DFT results

[LAK on r2SCAN geometries] amorphous InGaZnO_x (In/Ga/Zn molar ratio 1/1/2), O atom (bonded to 1 In, 2 Ga and 1 Zn; 3.15 Å from the defect) at interstitial H (charge -1; as H on metal; nearest metals Zn at 1.7 Å, Zn at 1.7 Å, Ga at 2.5 Å, Zn at 3.0 Å and Ga at 3.2 Å) (remark: such values missed their lab check; a learned potential made the glass; usually not the lowest form at this charge): ¹⁷O quadrupole coupling constant (C_Q) = -2.41 MHz
[LAK on r2SCAN geometries] amorphous InGaZnO4 cooled from the melt at 3 K/ps, O atom (bonded to 1 In and 3 Zn; 2.61 Å from the defect) at an O vacancy holding two H (charge +2; as one H on metal and a hydroxyl; the missing O was bonded to 2 In, 1 Ga and 1 Zn; nearest metals Ga at 1.9 Å, Zn at 2.1 Å, In at 2.3 Å, In at 2.5 Å and Zn at 3.3 Å) (remark: such values missed their lab check; a learned potential made the glass): ¹⁷O quadrupole coupling constant (C_Q) = -1.94 MHz
[LAK on r2SCAN geometries] amorphous InGaZnO_x (In/Ga/Zn molar ratio 1/3/2), O atom (bonded to 1 In, 1 Ga and 2 Zn at 1.86 to 2.25 Å), defect-free, melt-quenched sample 7 (remark: such values missed their lab check; a learned potential made the glass): ¹⁷O quadrupole coupling constant (C_Q) = 3.21 MHz
[LAK on r2SCAN geometries] amorphous indium-gallium oxide (1:5 In:Ga), O atom (bonded to 2 In and 1 Ga; 3.06 Å from the defect) at interstitial H (charge -1; as a hydroxyl; nearest metals Ga at 2.5 Å, In at 2.5 Å, Ga at 2.5 Å, Ga at 2.8 Å and In at 2.9 Å) (remark: such values missed their lab check; a learned potential made the glass; metals trap two of the electrons, and in HSE06 such forms are almost never as stable as charge +1): ¹⁷O quadrupole coupling constant (C_Q) = 5.44 MHz
[LAK on r2SCAN geometries] amorphous In-Ga-Zn oxide (In:Ga:Zn = 3:1:1), O atom (bonded to 3 In and 1 Zn; 3.17 Å from the defect) at an O vacancy holding one H (charge -1; as H on metal; the missing O was bonded to 3 In and 1 Ga; nearest metals Ga at 1.7 Å, In at 2.4 Å, In at 2.6 Å, In at 2.9 Å and In at 3.4 Å) (remark: such values missed their lab check; a learned potential made the glass; it may ionize in a larger cell; metals trap two of the electrons, and in HSE06 such forms are almost never as stable as charge +1; includes a lasting rearrangement of the glass): ¹⁷O quadrupole coupling constant (C_Q) = 1.35 MHz
[LAK on r2SCAN geometries] amorphous In-Ga-Zn oxide (In:Ga:Zn = 1:1:4), O atom (bonded to 1 Ga and 2 Zn; 2.07 Å from the defect) at interstitial H (charge +1; as a hydroxyl; nearest metals Zn at 2.3 Å, Zn at 2.5 Å, Zn at 2.5 Å, In at 2.6 Å and Ga at 2.7 Å) (remark: such values missed their lab check; a learned potential made the glass): ¹⁷O quadrupole coupling constant (C_Q) = 4.73 MHz
[HSE06 on r2SCAN geometries] amorphous InGaZnO_x (In/Ga/Zn molar ratio 3/1/2), O atom (bonded to 3 In and 1 Zn at 1.92 to 2.23 Å), defect-free, melt-quenched sample 1 (remark: such values missed their lab check; a learned potential made the glass; the sign means little, as η is near 1): ¹⁷O quadrupole coupling constant (C_Q) = -1.51 MHz
[r2SCAN] amorphous InGaZnO_x (In/Ga/Zn molar ratio 2/1/2), O atom (bonded to 3 In and 1 Zn at 1.95 to 2.29 Å), defect-free, melt-quenched sample 3 (remark: such values missed their lab check; a learned potential made the glass): ¹⁷O quadrupole coupling constant (C_Q) = -2.35 MHz, ηQ = 0.44